| Crystal | Space group | Functional | Colour CIELAB (L*) | Colour CIELAB (a*) | Colour CIELAB (b*) | Colour CIELAB (C*) |
|---|---|---|---|---|---|---|
| AuPd3Ca2Si4 | P-4m2, #115 | r²SCAN | 79 | 4 | 13 | 14 |
| BiY6Se5 | C2/m, #12 | r²SCAN+rVV10 | 53 | 23 | -1 | 23 |
| W2NbSi6 | C222, #21 | r²SCAN | 78 | -1 | 2 | 2 |
| Ir2RhRuLa6 | R3, #146 | r²SCAN | 75 | 1 | -3 | 3 |
| Ru2CeP2 | I4/mmm, #139 | r²SCAN | 77 | -2 | 4 | 5 |
| Ni12TaSi3 | P4/mmm, #123 | r²SCAN | 83 | 2 | 7 | 7 |
| AuCu2MgSc4 | R-3m, #166 | r²SCAN | 74 | 0.00 | 6 | 6 |
| Pt2MgSi | Cmcm, #63 | r²SCAN | 75 | 2 | 1 | 2 |
| scandium monogermanide | Immm, #71 | r²SCAN | 75 | 2 | 4 | 4 |
| Ga3CuY3Ge2 | P-62m, #189 | r²SCAN | 77 | 3 | -5 | 6 |
| Bi4AuPt2 | Fd-3m, #227 | r²SCAN+rVV10 | 81 | 1 | -4 | 4 |
| Sc4AsTeSe2 | P2/m, #10 | r²SCAN | 56 | 1 | -4 | 4 |
| Sc8CAs3S3 | R-3m | r²SCAN | 61 | -3 | -6 | 7 |
| NiTh | Pnma, #62 | r²SCAN | 82 | 1 | 2 | 2 |
| GaSc4CSb | Cmcm, #63 | r²SCAN | 70 | 4 | -2 | 4 |
| Al2Pt3Ta | P4/mmm, #123 | r²SCAN | 76 | 0.00 | 5 | 5 |
| La8Ge3SbTe4 | R-3m, #166 | r²SCAN+rVV10 | 64 | -2 | -2 | 3 |
| Ti5ScC6 | C2/m, #12 | r²SCAN | 72 | 3 | 3 | 4 |
| Au2Ag4Pd3 | C2/m, #12 | r²SCAN | 81 | 1 | 4 | 4 |
| Au6GeBi2 | P-3m1 | r²SCAN | 84 | 1 | -1 | 1 |
| ZnBe6Rh5 | Immm, #71 | r²SCAN | 77 | 0.00 | -1 | 1 |
| IrLaGeP | P4/nmm, #129 | r²SCAN | 71 | -3 | -1 | 3 |
| GaMo2 | I4/mmm, #139 | r²SCAN | 77 | 0.00 | -2 | 2 |
| Nb3TiSc3N8 | R-3m, #166 | r²SCAN | 63 | 2 | -7 | 7 |